Task: estimate the r2SCAN+rVV10 result for GdAg7ZnSn3Te4Se8 [P1].
Answer: density 6.12 g/cm³, energy above competing phases 98 meV/atom and cohesive energy 3.32 eV/atom